RPA predicts that Mo(110) under a methylated silica monolayer that faces it with 2 metal-bound oxygens and 2 hydroxyl groups per Si8O12 cell (a model of a low-k dielectric) (remark: not checked against measurements; an idealized interface; sensitive to the k-points) has an energy gained as the hydroxylated monolayer bonds to the metal and releases H2 (positive if favorable) of 0.598 J/m².
harmonic transition-state theory on rev-vdW-DF2 predicts that CH2CNCH2* → CH2CN* + CH2* on Si-terminated IrSi(011) (b < a < c) (remark: this method missed its lab check on barriers) has a base-10 logarithm of the forward reaction rate constant in s⁻¹ at 200 °C of 4.5, a base-10 logarithm of the forward reaction rate constant in s⁻¹ at 300 °C of 6.1, a base-10 logarithm of the forward reaction rate constant in s⁻¹ at 400 °C of 7.3 and a lg(k_rev/s⁻¹) at 300 °C, site-normalised, unit coverages of 2.5.
optB88-vdW//rev-vdW-DF2 gives an Al3Ti(213) slab (space group I4/mmm, No. 139) (outer planes as cut: Al/Ti/Al/Al at depths of 0.0/0.4/0.7/1.1 Å, axes: 3.8 × 3.8 × 8.6 Å) (remark: not checked against measurements) a surface energy (at mid-range chemical potentials) of 1.87 J m⁻².
PBEsol ΔSCF on r²SCAN+rVV10 geometries gives an N atom (bonded to 2 C and Hf) of intact adsorbed Hf(NMe2)4 on bare Rh(111) (coverage 1.01 per nm²) (remark: not checked against measurements; the hole is probably overscreened in this small cell; a charge-transfer final state, so the main line may lie higher) a vacuum-referenced N 1s binding-energy shift (work function of the adsorbate-free surface added) vs. N bonded to 2 C and Hf in gas-phase tetrakis(dimethylamino)hafnium of 0.20 eV.